Calculated properties

Sb substituting for Si at the coincidence interface of Pnma NiSi(010) with Ta-terminated WC-type TaN(0001), substituting for Si 1.0 Å from the interface plane, one solute atom per 1.42 nm², matched at 5:19 surface cells, rotated by 7.4°, TaN strained by 3.5% and -3% / r²SCAN (remark: not checked against measurements; an idealized interface, with no sites tried inside the TaN) / ΔE_seg from a substitutional site in bulk NiSi (negative = attractive) -0.36 eV